crystal; symmetry; system; functional; result
MgCaP; #139; substitutional Pb on the Mg site (PbMg), 1 out of 10; HSE06; computed HOMO-LUMO energy gap ΔE_HL 0.066 eV
AcLaS4; -; (010) film, about 8 Å thick (on the ordered crystal's own axes); SOGGA; CBM depth below vacuum 2.85 eV
Ga2AlIn2Sc2N7; #8; -; HSE06; volume per atom 10.8 Å^3/atom
NiMgO3; #148; -; EV93; "computed largest spacing between adjacent energy levels near the Fermi level 1.270 eV; computed HOMO-LUMO energy gap ΔE_HL 1.270 eV"